Li2SnSiS4 (space group I-42m); r2SCAN+rVV10; net moment 0.00 μB/atom